First-principles data

[r²SCAN with HSE06 band edges] ZnInGaO₄ (IGZO) in No. 160, lanthanum-for-gallium substitution (La_Ga), at the chemical-potential limit giving the lowest formation energy, Δμ(La) = -7.9 eV, Δμ(Ga) = -3.76 eV (elemental references) (remark: not converged with the cell's size; not checked against measurements): formation energy with Fermi level at valence band top (charge +2) = 2.86 eV, formation energy with Fermi level at valence band top (charge 0) = 2.31 eV, formation energy with Fermi level in mid gap = 2.31 eV
[rev-vdW-DF2//r²SCAN+rVV10] a-SiO₂ with 4.1 F atoms/nm², etch step (*O)2SiF2 + HF(g) + H2O(g) → (*O)SiF3 + *OH + H2O(g) (HF breaking the Si-O back bond, with H2O as the proton's relay), central Si with r(Si–F) = 1.56, 1.58 Å and r(Si–O) = 1.60, 1.61 Å before reaction, scissile bond 1.61 Å, A_cell = 1.45 nm² (remark: r2SCAN+rVV10 missed its lab check on barriers; one patch of a glass that a learned potential made; one site of one small amorphous model; the surface is metastable, as it has a lower form): activation barrier (from the adsorbed state) = 0.38 eV, transition-state energy (relative to the separated reactants) = -0.60 eV, reverse barrier (from the adsorbed products) = 0.28 eV, overall barrier (largest rise from any state to a later one, desorption included) = 0.67 eV